Computed values

tetragonal (P4mm) PbTiO3(001) sandwiched between RuO2-terminated SrRuO3(001) electrodes under short-circuit conditions, 17 cation planes thick, ending in PbO, cubic perovskite SrRuO3 strained to fit the film, abrupt single-domain model, with La in place of all the outermost cations at its top interface, polarized away from the top interface, reached by spontaneous reversal from the opposite polarity, planes counted from the interface that the polarization points away from / r²SCAN+rVV10 (remark: not checked against measurements) / DOS at the Fermi level in cation layer 13 7.6e-05 per eV per cation / DOS at the Fermi level in cation layer 14 0.0045 per eV per cation / DOS at the Fermi level in cation layer 15 0.0032 per eV per cation / DOS at the Fermi level in cation layer 16 0.041 per eV per cation / DOS at the Fermi level in cation layer 17 0.12 per eV per cation